First-principles data

* AsBiLa2 in P4/mmm, no. 123, P = 1 GPa: r2SCAN+rVV10 density of electronic states g(E) within roughly 0.2 eV on either side of the Fermi level 0.068 states/eV per atom
* Co2TaTi in P4/mmm, no. 123, uniaxial strain ∥ [001]: -3%: r²SCAN density of electronic states g(E) within roughly 0.2 eV on either side of the Fermi level 1.160 states/eV per atom, average electron speed at the Fermi level 3.358 10⁵ m/s, strain-induced change in total energy 5.582 meV per atom, σ (uniaxial, tension positive) -5.615 GPa